According to r2SCAN, Ba1 Ca2 La1 (P4/mmm) (remark: without LO-TO splitting) has a highest zone-center phonon frequency of 142 cm⁻¹.

At the DD-r2SCANH level, Na2 P1 S4 Tl1 (I-42m) shows a theoretical smallest direct gap of 4.580 eV.